## Mg2PbGe3Sn2Se8 [C2/m]
PET-OMat-S (machine-learned potential) results
V/N: 24.6 Å^3/atom

## RhPtNiGa [F-43m, no. 216], substitutional Ru impurity at the Pt site (Ru(Pt)), 1 out of 8
GGA-PBEsol results
substitutional energy: 0.76 eV